Computed values

Formula & Symmetry & Case & Theory & Surface energy σ [J m⁻²] \\
\hline
thortveitite-type In2Ge2O7 & - & (110) facet, 10.6 Å slab & PBE & 0.74 \\
TiSiO4 & No. 65 & (100) facet, 6.2 Å slab & MACE-MPA-0 (machine-learned potential) & 0.38 \\
NaLuO2 & I41/amd & (001) surface, 7.5 Å film & MACE-MPA-0+D3(BJ) (machine-learned potential) & 1.27 \\
KNbS2 & No. 194 & (11-20) facet, 5.1 Å slab & PBEsol & 1.00 \\